{"formula": "bare Ru(0001)", "case": "reaction [C2H5O]* + Ru(tmm)(CO)3 → [C2H5O]Ru(tmm)(CO)2* + CO (Ru(tmm)(CO)3 = tricarbonyl(trimethylenemethane)ruthenium) at a full inhibitor layer of ethanol (bound by EtOH → C2H5O* + ½ H2; 5.7 per nm²), less one molecule per cell,, 1.57 nm² cell", "xc": "optB88-vdW//r2SCAN+rVV10", "remark": "not checked against measurements; the top may be a constrained point on the way into the layer", "saddle-point energy relative to the isolated reactants [eV]": -0.08}
{"formula": "methylated amorphous SiO2 (a model of SiOCH), with 2.8 Si-CH3 and 1.4 OH per nm²", "case": "reaction O-H* + Ru(cymene)(chd) → O-Ru(cymene)(chd·H)* (Ru(cymene)(chd) = (1,3-cyclohexadiene)(p-cymene)ruthenium) at a full inhibitor layer of (dimethylamino)trimethylsilane (bound by SiMe3(NMe2) + H* → SiC3H9* + C2H7N; 0.7 per nm²), 1.45 nm² cell", "xc": "rev-vdW-DF2//r2SCAN+rVV10", "remark": "not checked against measurements; from a constrained structure, not a true saddle; one patch of a glass that a learned potential made; the slab may have a lower form", "saddle-point energy relative to the isolated reactants [eV]": 0.95, "activation energy from the adsorbed state [eV]": 1.69, "shift of the transition-state energy by the inhibitor, inhibited less uninhibited surface, each at its best site [eV]": 0.83}
{"formula": "amorphous Si3N4 with 4.3×10¹⁴ cm⁻² NH2 and 4.3×10¹⁴ cm⁻² NH", "case": "reaction RuO4 → RuO4* (in which the surface's Si-N bond parts) at a full inhibitor layer of butyltrihydroxysilane (bound by Si(nBu)(OH)3 + NH2* → SiC4H11O3* + NH3; 3.4 per nm²), 1.16 nm² cell", "xc": "optB88-vdW//r2SCAN+rVV10", "remark": "not checked against measurements; a structure isn't fully relaxed; from a constrained structure, not a true saddle; its edge-sharing tetrahedra may be unusually reactive; its electronic state is in doubt; one patch of a glass that a learned potential made; the slab has a lower form", "saddle-point energy relative to the isolated reactants [eV]": 2.83, "activation energy from the adsorbed state [eV]": 3.36, "shift of the transition-state energy by the inhibitor, inhibited less uninhibited surface, each at its best site [eV]": 2.64}
{"formula": "W (110), bare", "case": "reaction APTES → Si(OEt)2(C3H8N)* + OEt* (APTES = (3-aminopropyl)triethoxysilane), 1.13 nm² cell", "xc": "rev-vdW-DF2//r2SCAN+rVV10", "remark": "r2SCAN+rVV10 missed its lab check on barriers", "saddle-point energy relative to the isolated reactants [eV]": -2.60, "largest local barrier along the path, from an on-path minimum [eV]": 0.17}
{"formula": "amorphous HfO2 with 6.7×10¹⁴ OH/cm²", "case": "reaction [C5H13O2Si]* + Ru(EtCp)2 → EtCp* + [C5H13O2Si]Ru(EtCp)* (Ru(EtCp)2 = bis(ethylcyclopentadienyl)ruthenium) at a full inhibitor layer of trimethoxy(propyl)silane (bound by Si(nPr)(OMe)3 + H* → SiC5H13O2* + CH4O; 2.5 per nm²), 1.19 nm² cell", "xc": "rev-vdW-DF2//r2SCAN+rVV10", "remark": "not checked against measurements; from a constrained structure, not a true saddle; one patch of a glass that a learned potential made", "saddle-point energy relative to the isolated reactants [eV]": 4.51, "activation energy from the adsorbed state [eV]": 5.15}
{"formula": "amorphous Al2O3 with 7.2×10¹⁴ OH/cm²", "case": "reaction [C6H5N]H* + AlMe2(OiPr) → [C6H5N]AlMe(OiPr)* + CH4 (AlMe2(OiPr) = isopropoxodimethylaluminium) at a full inhibitor layer of aniline (bound by aniline + OH* → C6H6N* + H2O; 4.5 per nm²), less one molecule per cell,, 1.11 nm² cell", "xc": "ωB97M-V//r2SCAN+rVV10", "remark": "not checked against measurements; one patch of a glass that a learned potential made; the slab has a lower form", "saddle-point energy relative to the isolated reactants [eV]": 0.00, "activation energy from the adsorbed state [eV]": 1.19, "E(adsorbed products) − E(separated reactants) [eV]": -1.43, "ΔE, separated reactants → separated products [eV]": -1.45}
{"formula": "bare TiN(100)", "case": "reaction Ru(C6H6)(chd) → Ru(chd)* + C6H6* (Ru(C6H6)(chd) = (benzene)(1,3-cyclohexadiene)ruthenium) at a full inhibitor layer of aniline (bound by aniline → C6H6N* + ½ H2; 4.5 per nm²), 1.78 nm² cell", "xc": "r2SCAN+rVV10", "remark": "not checked against measurements; a structure isn't fully relaxed; from a constrained structure, not a true saddle", "saddle-point energy relative to the isolated reactants [eV]": 6.03, "activation energy from the adsorbed state [eV]": 6.61, "shift of the transition-state energy by the inhibitor, inhibited less uninhibited surface, each at its best site [eV]": 6.99}
{"formula": "Cu (111), bare", "case": "reaction Hf(NMe2)4 → C8H23HfN4* + H* (by C-H scission; Hf(NMe2)4 = tetrakis(dimethylamido)hafnium) at a full inhibitor layer of ethanethiol (bound by EtSH → C2H5S* + ½ H2; 6.1 per nm²), less one molecule per cell,, 1.48 nm² cell", "xc": "r2SCAN+rVV10", "remark": "not checked against measurements; an unconfirmed saddle", "saddle-point energy relative to the isolated reactants [eV]": 0.54, "activation energy from the adsorbed state [eV]": 1.32}
{"formula": "bare Mo(110)", "case": "reaction MoO2Cl2 → MoOCl2* + O* at a full inhibitor layer of trichloro(propyl)silane (bound by Si(nPr)Cl3 → SiC3H7* + 3 Cl*; 2.0 per nm²), 1.54 nm² cell", "xc": "optB88-vdW//r2SCAN+rVV10", "remark": "not checked against measurements; its electronic state is in doubt; the inhibitors move aside, over an unknown barrier", "saddle-point energy relative to the isolated reactants [eV]": -1.23, "shift of the transition-state energy by the inhibitor, inhibited less uninhibited surface, each at its best site [eV]": 3.40}